Simulation summary

TASK gives interstitial C close to the interfaces between SiO2 and both polar basal faces of 4H-SiC (model 3) (1.9 Å into the 4H-SiC from interface 1, the Si face, (0001), of 4H-SiC against SiO2, bonded to 1 C + 2 Si at charge +2, bonded to 4 Si at charge -2) (remark: one site in one model; the defect moves or rebonds away from this site; its depth differs with its charge; the same calculation in HSE06 missed its lab check) a transition level above valence band of 4H-SiC (+1/0) of 0.76 eV, a transition level above valence band of 4H-SiC (0/-1) of 1.77 eV and a transition level above valence band of 4H-SiC (-1/-2) of 2.68 eV.